First-principles data

At the r²SCAN level, BaSc2S4 [Pnma, no. 62] shows a hole mass (along a) of 0.43 m_e, a hole mass (along c) of 1.6 m_e and a hole mass (along b) of 2.0 m_e.

According to r²SCAN, Rb2BiF7 [C2/c] has a hole mass (at 7° from c) of 13 m_e and a hole mass (along b) of 31 m_e.

At the r²SCAN+rVV10 level, Ba6Rh2AsI3 [C2/m] shows a hole mass (at 3° from a) of 2.2 m_e, a hole mass (along b) of 2.6 m_e and a hole mass (at 3° from the normal to the ab plane) of 28 m_e.

At the r²SCAN level, YCuSnSe3 [Cmcm, no. 63] shows a hole mass (along a) of 0.62 m_e, a hole mass (along b) of 0.99 m_e and a hole mass (along c) of 2.9 m_e.

According to r²SCAN, YAgSnS3 [Pnma, no. 62] has a hole mass (along b) of 0.33 m_e, a hole mass (along a) of 0.33 m_e and a hole mass (along c) of 2.2 m_e.

According to r²SCAN+rVV10, Ba3BiAs [P21/c, no. 14] has a hole mass (at 2° from c) of 1.2 m_e, a hole mass (along b) of 1.6 m_e and a hole mass (at 2° from the normal to the bc plane) of 7.5 m_e.

According to r²SCAN, BaMg2S3 [Immm] has a hole mass (along b) of 0.35 m_e, a hole mass (along c) of 0.82 m_e and a hole mass (along a) of 1.3 m_e.

At the r²SCAN level, Rb3NpTi2O8 [P-3m1] shows a hole mass (in the ab plane) of 1.9 m_e.

According to r²SCAN, marcasite-type FeSe2 [Pnnm] has a hole mass (along a) of 0.58 m_e, a hole mass (along c) of 0.96 m_e and a hole mass (along b) of 1.4 m_e.

According to r²SCAN+U, NiAsO4·H2O [C2/c, no. 15] has a hole mass (along [10−1]) of 1.9 m_e, a hole mass (along b) of 4.2 m_e and a hole mass (at 3° from [101]) of 4.3 m_e.

According to r²SCAN+rVV10, hungchaoite (MgB4O5(OH)4·7H2O) has a hole mass (at 2° from [011]) of 5.8 m_e.

According to r²SCAN+rVV10, Ca4Te3Br2 [C2/m, no. 12] has a hole mass (along b) of 0.35 m_e, a hole mass (along a) of 1.1 m_e and a hole mass (normal to the ab plane) of 8.2 m_e.

At the r²SCAN level, BaW2O4(PO4)2 [P21/c] shows a hole mass (along b) of 11 m_e, a hole mass (at 19° from the normal to the bc plane) of 14 m_e and a hole mass (at 19° from c) of 23 m_e.

According to r²SCAN, Cs2CdSn [Cmcm, no. 63] has a hole mass (along a) of 0.80 m_e, a hole mass (along b) of 2.0 m_e and a hole mass (along c) of 2.3 m_e.

According to r²SCAN+U, Li4Mn3Sb(PO4)4 [P1] has a hole mass (along a) of 3.8 m_e and a hole mass (along b) of 9.7 m_e.

According to r²SCAN+U+rVV10, MnSb2F12 [P-1] has a hole mass (along b) of 9.5 m_e.

At the r²SCAN level, Ba2BeN2 [I4/mmm, no. 139] shows a hole mass (in the ab plane) of 0.72 m_e and a hole mass (along c) of 1.9 m_e.

At the r²SCAN level, BiMg2AlO6 [R3] shows a hole mass (in the ab plane) of 4.6 m_e and a hole mass (along c) of 3.4 m_e.

According to r²SCAN+rVV10, CuSO4 [Pban, no. 50] has a hole mass (along c) of 3.6 m_e, a hole mass (along a) of 3.8 m_e and a hole mass (along b) of 16 m_e.

At the r²SCAN level, ordered K0.75Na0.25Si [P21/c, no. 14] shows a hole mass (at 4° from a) of 0.58 m_e, a hole mass (along b) of 4.1 m_e and a hole mass (at 4° from the normal to the ab plane) of 6.4 m_e.

According to r²SCAN, La5Ta2O12 [C2/m, no. 12] has a hole mass (along b) of 2.5 m_e.

At the r²SCAN level, Na2HoTmS4 [P2/m, no. 10] shows a hole mass (along a) of 0.69 m_e, a hole mass (along b) of 0.70 m_e and a hole mass (normal to the ab plane) of 3.5 m_e.

According to r²SCAN, RbNaGa2H8 [R-3, no. 148] has a hole mass (in the ab plane) of 2.5 m_e and a hole mass (along c) of 3.1 m_e.

At the r²SCAN+rVV10 level, KSbTeSe [P3m1, no. 156] shows a hole mass (in the ab plane) of 0.65 m_e and a hole mass (along c) of 2.4 m_e.

At the r²SCAN+rVV10 level, Na2GaAlTe4 [I-4, no. 82] shows a hole mass (in the ab plane) of 0.87 m_e and a hole mass (along c) of 0.34 m_e.

According to r²SCAN, NaCuUSe3 [Cmcm, no. 63] has a hole mass (along c) of 1.8 m_e, a hole mass (along a) of 5.2 m_e and a hole mass (along b) of 15 m_e.

At the r²SCAN+rVV10 level, Cs2ScGaS4 [Fddd, no. 70] shows a hole mass (along a) of 1.1 m_e, a hole mass (along b) of 1.9 m_e and a hole mass (along c) of 25 m_e.

According to r²SCAN, monoclinic ZrMo2O8 [C2/c, no. 15] has a hole mass (at 7° from a) of 2.5 m_e, a hole mass (along b) of 4.5 m_e and a hole mass (at 7° from the normal to the ab plane) of 4.6 m_e.

According to r²SCAN+U, Li8FeO6 [P-1, no. 2] has a hole mass (at 8° from [1−11]) of 9.7 m_e and a hole mass (at 12° from [011]) of 25 m_e.

At the r²SCAN level, TlIn(SeO4)2 [C2/m, no. 12] shows a hole mass (at 18° from [10−1]) of 2.6 m_e, a hole mass (along b) of 3.1 m_e and a hole mass (at 17° from [101]) of 20 m_e.

At the r²SCAN level, Ca2AlTaO6 [C2/m, no. 12] shows a hole mass (along b) of 1.2 m_e, a hole mass (along c) of 1.3 m_e and a hole mass (normal to the bc plane) of 20 m_e.

According to r²SCAN+rVV10, C28H20Cl6N4 [P-1] has a hole mass (along a) of 0.44 m_e.